Task: estimate the r2SCAN result for wurtzite Al0.75Sc0.25N alloyed with Y at 2.08% of the cation sites (σ = 0, monodomain, single SQS configuration, Al35Sc12YN48) (remark: not checked against measurements).
Answer: C11 322 GPa, C12 144 GPa, C13 127 GPa, C33 247 GPa and C44 102 GPa